Calculated properties

DFT-PBEsol gives the band of the Si-O stretch of OH bonded to Si (the higher in wavenumber of 2 such; one mode per cell) at the reacting site before the step O-H* + O-HfCl3* → (O)2HfCl2* + HCl (earlier: HfCl4 binds at O-H and loses Cl as HCl) on amorphous SiO2 surface with 4.1 OH groups per nm² (1.5 nm² surface cell) (remark: one small patch, and a learned potential made the glass) an average length of the stretching bonds of 1.598 Å.

r²SCAN+rVV10 predicts that the band of the symmetric Ru-C stretch of CH3 bonded to three Ru (one mode per cell) at the reacting site after the step InMe3 → InMe2* + Me* on bare Ru(0001) (1.0 nm² cell) (remark: the product may have lower forms) has an average length of the stretching bonds of 2.289 Å and a k_∥ (Cartesian, interatomic, along the bond) of 2.1 eV/Å².